Relaxed structures from a DFT study of the reaction O-Co(C5H5)* + N2H4 → O-Co(NHNH2)* + CpH (co-reactant's ligand exchange; following O-H* + CoCp2 → O-Co(C5H5)* + CpH; the grafted Co is bonded to one O and one OH of the surface) on α-cristobalite SiO2(101) with 4.9 single silanols per nm²

They can include metastable forms and reference structures, such as a clean host or a free molecule. Learned potentials proposed many of the starting structures, and made any amorphous part.

A slab (CoH18N2O64Si32, net moment 3 μB), relaxed in r2SCAN+rVV10 with the first 40 atoms held:
117
Lattice="12.8567 0 0 -2.0524 12.6918 0 0 0 25" pbc="T T F"
H 7.08 2.814 6
H 3.353 5.987 6
H -0.375 9.16 6
H 8.755 12.333 6
H 1.73 0.184 6.474
H 10.859 3.357 6.474
H 7.132 6.53 6.474
H 3.405 9.703 6.474
O 5.86 1.102 7.332
O 2.133 4.275 7.332
O 11.262 7.448 7.332
O 7.535 10.621 7.332
Si 6.589 2.542 7.355
Si 2.862 5.715 7.355
Si -0.866 8.888 7.355
Si 8.264 12.061 7.355
Si 2.254 0.294 7.843
O 9.266 0.518 7.774
Si 11.383 3.467 7.843
O 5.539 3.691 7.774
Si 7.656 6.64 7.843
O 1.812 6.864 7.774
Si 3.929 9.813 7.843
O 10.942 10.037 7.774
O 0 2.816 7.898
O 9.129 5.989 7.898
O 5.402 9.162 7.898
O 1.675 12.335 7.898
Si 5.232 0.017 8.345
O 2.383 1.84 8.29
Si 1.505 3.19 8.345
O 11.512 5.013 8.29
Si 10.634 6.363 8.345
O 7.785 8.186 8.29
Si 6.907 9.536 8.345
O 4.058 11.358 8.29
O 7.806 2.577 8.414
O 4.078 5.75 8.414
O 0.351 8.923 8.414
O 9.48 12.096 8.414
Si 1.645 8.065 8.847
Si 9.108 1.722 8.851
O 10.408 2.678 8.862
Si 5.377 4.89 8.851
O 6.677 5.85 8.864
O 2.955 9.012 8.867
Si 10.784 11.238 8.856
O -0.775 12.198 8.862
O 5.251 0.647 9.825
O 1.549 3.847 9.816
O 10.651 7.023 9.818
O 6.903 10.136 9.847
O 5.197 4.293 10.342
O 1.383 7.485 10.33
O 8.94 1.16 10.354
O 10.625 10.674 10.364
O 0.114 2.163 11.21
O 9.165 5.391 11.22
Si 4.612 0.412 11.283
Si 0.879 3.588 11.252
Si 9.983 6.788 11.261
Si 6.264 9.979 11.322
O 1.801 11.676 11.317
O 5.429 8.591 11.4
O 3.573 1.616 11.593
O -0.161 4.776 11.584
O 8.986 8.002 11.629
O 5.308 11.24 11.632
Si 1.907 7.66 11.847
Si 9.434 1.413 11.877
Si 5.674 4.519 11.873
Si -1.739 10.887 11.897
O 3.373 6.997 11.973
O 10.898 0.786 12.133
O 7.147 3.917 12.136
O 9.568 2.989 12.215
O 5.789 6.095 12.208
O -0.274 10.271 12.161
O 2.072 9.208 12.266
O -1.632 12.456 12.271
O 5.788 0.51 12.385
Si 12.449 1.143 12.362
O 2.032 3.611 12.389
Si 8.687 4.333 12.355
O 11.149 6.765 12.383
Si 4.881 7.415 12.371
O 7.453 9.988 12.424
Si 1.283 10.623 12.454
Si 3.354 2.742 12.734
Si -0.395 5.891 12.736
O 4.621 3.744 12.831
O 0.882 6.88 12.834
Si 8.781 9.13 12.776
O 10.047 10.131 12.847
Si 5.068 12.365 12.792
O 8.383 0.686 12.855
O -0.177 1.855 13.817
O 8.904 5.018 13.823
O 4.994 7.849 13.932
O 1.606 11.209 13.913
H 0.735 1.828 14.14
H 9.816 5.013 14.144
O -0.74 5.148 14.146
O 3.011 2.012 14.155
H -0.442 4.235 14.237
O 8.535 8.434 14.229
O 4.837 11.682 14.219
H 3.366 1.124 14.275
H 8.601 7.473 14.257
H 4.312 8.418 14.336
Co 3.171 10.911 14.827
H 5.691 10.677 15.022
H 6.061 9.014 15.23
N 5.64 9.833 15.69
N 4.204 9.703 15.829
H 4.012 9.027 16.557
H 6.113 10.037 16.568

A slab (CoH18N2O64Si32, net moment 3 μB), relaxed in r2SCAN+rVV10 with the first 40 atoms held:
117
Lattice="12.8567 0 0 -2.0524 12.6918 0 0 0 25" pbc="T T F"
H 7.08 2.814 6
H 3.353 5.987 6
H -0.375 9.16 6
H 8.755 12.333 6
H 1.73 0.184 6.474
H 10.859 3.357 6.474
H 7.132 6.53 6.474
H 3.405 9.703 6.474
O 5.86 1.102 7.332
O 2.133 4.275 7.332
O 11.262 7.448 7.332
O 7.535 10.621 7.332
Si 6.589 2.542 7.355
Si 2.862 5.715 7.355
Si -0.866 8.888 7.355
Si 8.264 12.061 7.355
Si 2.254 0.294 7.843
O 9.266 0.518 7.774
Si 11.383 3.467 7.843
O 5.539 3.691 7.774
Si 7.656 6.64 7.843
O 1.812 6.864 7.774
Si 3.929 9.813 7.843
O 10.942 10.037 7.774
O 0 2.816 7.898
O 9.129 5.989 7.898
O 5.402 9.162 7.898
O 1.675 12.335 7.898
Si 5.232 0.017 8.345
O 2.383 1.84 8.29
Si 1.505 3.19 8.345
O 11.512 5.013 8.29
Si 10.634 6.363 8.345
O 7.785 8.186 8.29
Si 6.907 9.536 8.345
O 4.058 11.358 8.29
O 7.806 2.577 8.414
O 4.078 5.75 8.414
O 0.351 8.923 8.414
O 9.48 12.096 8.414
Si 9.108 1.719 8.848
O 10.405 2.679 8.864
Si 5.379 4.893 8.853
O 6.68 5.849 8.863
Si 1.65 8.067 8.859
O 2.956 9.017 8.862
Si 10.776 11.237 8.851
O -0.775 12.19 8.864
O 5.264 0.634 9.836
O 1.525 3.834 9.822
O 10.644 6.999 9.827
O 6.928 10.179 9.822
O 8.938 1.135 10.346
O 10.534 10.667 10.339
O 5.21 4.32 10.356
O 1.453 7.524 10.369
O 0.048 2.178 11.229
Si 4.578 0.415 11.28
Si 0.847 3.589 11.26
O 9.122 5.401 11.262
Si 9.959 6.79 11.266
O 5.451 8.546 11.255
Si 6.25 9.954 11.26
O 1.745 11.697 11.296
O 3.589 1.658 11.571
O -0.169 4.804 11.585
O 8.97 8.02 11.593
O 5.244 11.183 11.569
Si 9.404 1.393 11.874
Si 5.64 4.553 11.898
Si 1.903 7.742 11.914
Si 11.055 10.87 11.86
O -0.345 10.22 12.023
O 10.86 0.779 12.182
O 9.509 2.969 12.201
O 7.104 3.937 12.226
O 3.377 7.122 12.151
O -1.67 12.439 12.228
O 5.753 6.122 12.26
O 2.013 9.291 12.336
O 5.753 0.443 12.42
Si 12.424 1.129 12.375
O 1.993 3.59 12.396
Si 8.663 4.328 12.388
O 11.113 6.771 12.399
Si 4.921 7.503 12.385
O 7.405 9.986 12.389
Si 1.161 10.674 12.44
Si -0.408 5.919 12.736
Si 8.731 9.134 12.746
Si 5.053 12.284 12.737
O 8.312 0.67 12.829
Si 3.318 2.727 12.775
O 4.587 3.769 12.845
O 0.852 6.921 12.839
O 10.002 10.124 12.842
O -0.165 1.799 13.839
O 8.927 4.94 13.878
O 5.132 8.179 13.853
O 1.252 11.344 13.877
H 0.753 1.778 14.145
O -0.769 5.179 14.147
O 3.144 2.007 14.182
H 9.856 4.957 14.152
H 6.047 8.249 14.159
O 8.368 8.412 14.162
H 4.638 10.681 14.243
O 4.968 11.585 14.197
H 6.293 1.976 14.282
H -0.356 4.325 14.315
H 8.819 7.591 14.376
Co 3.757 0.237 14.655
H 4.93 2.678 14.876
N 5.749 2.115 15.145
N 5.191 0.906 15.725
H 6.319 2.637 15.811
H 5.987 0.301 15.904
